Computed values

formula & case & theory & remark & number of contacts per unit area between film Sc and electrode Ti atoms [per nm²] & shortest contact distance between film Sc and electrode Ti atoms [angstrom] & ⟨d⟩ of Sc(film)–Ti(electrode) contacts [angstrom] & number of contacts per unit area between film Al and electrode Ti atoms [per nm²] & shortest contact distance between film Al and electrode Ti atoms [angstrom] & ⟨d⟩ of Al(film)–Ti(electrode) contacts [angstrom] \\
\hline
wurtzite Al$_{0.67}$Sc$_{0.33}$N(0001) film sandwiched between Ti-terminated TiN(111) electrodes under short-circuit conditions & 8 cation planes thick, ordered alloy with zigzag chains of the rarer cation, rock-salt TiN strained to fit the film, abrupt single-domain model, with 1 N added for each outermost cation at its top interface, polarized away from the top interface, at the interface that the polarization points toward & r²SCAN+rVV10 & not checked against measurements; the electrode is strained by up to 5.6%; an electrode reconstructed & 25.3 & 2.79 & 3.68 & 21.7 & 2.97 & 3.00 \\